Al$_2$NP [Pmc2$_1$] by mBJ → hole mass (harmonic mean over directions) 0.510 m_e
CdCa$_2$SO$_6$ [R$\bar{3}$] by SCAN+rVV10 → volume 11.1 Å³/atom